DFT results

orthorhombic MgPtIn4 (space group Cmcm); DFT-r2SCAN; interband ε2 (0.5 eV): 90; interband ε2 (0.75 eV): 76; interband ε2 (1 eV): 53; interband ε2 (1.25 eV): 45; interband ε2 (1.5 eV): 39; interband ε2 (2 eV): 31
tetragonal Mg2HfSn (space group P4/mmm); DFT-r2SCAN; mean interband ε2 from 800 to 2500 nm: 19